When the reaction MoCp(CO)(NO)* → MoCp(NO)* + CO* on Mo(111) is calculated with rev-vdW-DF2 (remark: a reactant or product has no intact minimum; further bonds break past the saddle), the stretched Mo-C bond length in the TS geometry (bond breaking) is 2.60 Å, the absolute value of the transition-state imaginary frequency, frozen slab is 95 cm^-1, the transition-state net Bader charge of the adsorbate is -2.86 e and the zero-point energy correction to the forward activation energy is -0.16 eV.